Simulation summary

Q: What does r2SCAN+rVV10 give for triclinic C18H12F4MnN2O6 [P-1]?
A: The formation energy is -0.5 eV/atom.

Q: What does r2SCAN meta-GGA give for orthorhombic Rb2O2 [Immm]?
A: The formation energy is -1.1 eV/atom.
In experiments on it, the formation enthalpy is -472 kJ/mol, or -1.223 eV/atom (298 K).

Q: What does r2SCAN meta-GGA give for orthorhombic Sn2Pd2Eu3 [Pbcm]?
A: The formation energy is -0.8 eV/atom.

Task: estimate the r2SCAN meta-GGA result for Pd8CuZn2 [C2/m].
Answer: formation energy -0.3 eV/atom

Q: What does r2SCAN meta-GGA give for orthorhombic GaZnScGe [Pmmm]?
A: The formation energy is -0.4 eV/atom.

Q: What does r2SCAN meta-GGA give for monoclinic Ti2PuLi3S6 [C2/m]?
A: The formation energy is -1.7 eV/atom.

Q: What does r2SCAN+U give for triclinic Mn5Si4O14 [P-1]?
A: The formation energy is -2.6 eV/atom.

Q: What does r2SCAN+rVV10 give for monoclinic IrSrCl6 [C2/m]?
A: The formation energy is -1.5 eV/atom.

Task: estimate the r2SCAN+rVV10 result for triclinic C30H20Co2N6O8 [P-1].
Answer: formation energy -0.3 eV/atom

Q: What does r2SCAN meta-GGA give for tetragonal Ir2FeNb [P4/mmm]?
A: The formation energy is -0.5 eV/atom.

Task: estimate the r2SCAN meta-GGA result for cubic IrRh5S8 [F-43m].
Answer: formation energy -0.5 eV/atom

Q: What does r2SCAN+rVV10 give for VMoS4 [P-6m2]?
A: The formation energy is -1.0 eV/atom.

Task: estimate the r2SCAN+rVV10 result for C19H16ClNO2 [P-1].
Answer: formation energy -0.1 eV/atom

Task: estimate the r2SCAN meta-GGA result for triclinic CuAg5F6 [P-1].
Answer: formation energy -1.2 eV/atom

Q: What does r2SCAN meta-GGA give for tetragonal Ni3ScLa2Ge4 [P-4m2]?
A: The formation energy is -0.7 eV/atom.

Task: estimate the r2SCAN meta-GGA result for Li2ReH9 [Cm].
Answer: formation energy -0.3 eV/atom